First-principles data

Formula; Functional; γ_int [J m⁻²]
Zr5Te4 contact to SiGe(001); r²SCAN; 0.72
Ti5Si3 on AlGaAs2(110); r²SCAN; 0.86
Zr3Cu4Si2 contact to AlGaAs2(001); r²SCAN; 0.58
Ir2P contact to 4H-SiC(0001); r²SCAN; 1.09
TiSb2 contact to InP(001); r²SCAN; 0.80
RuZn3 contact to AlN(000-1); r²SCAN; 1.66
TiZn3 contact to SiGe(001); r²SCAN; 0.62
Ni3Si contact to Si(001), with interfacial Li; r²SCAN; 0.53
PdSb contact to 4H-SiC(0001); r²SCAN; 1.39
RuSb contact to ZnO(0001); r²SCAN; 1.08
ScRu contact to AlN(0001); r²SCAN; 1.45
HfRh3 on CdSe(000-1); r²SCAN; 0.52
Gd contact to CdS(0001); r²SCAN; -4.40
NiSi on Si(001), with segregated Sr; r²SCAN; 1.13
Ti3SiC2 contact to Si(110); r²SCAN; 0.89
HfN contact to diamond(110); r²SCAN; 4.02
ScRu contact to Ga2AsSb(001); r²SCAN; -0.41
NiSi2 contact to Si(111), with interfacial La; r²SCAN; 0.52
Cr3Ge contact to Ge(110); r²SCAN; 1.59
VPd2 on InP(110); r²SCAN; 0.09
Li contact to β-Ga2O3(100); r²SCAN; -5.34
Cd contact to ZnSe(110); r²SCAN; 0.05
RhSn2 on AlN(000-1); r²SCAN; 1.98
CuAl contact to AlN(000-1); r²SCAN; 1.96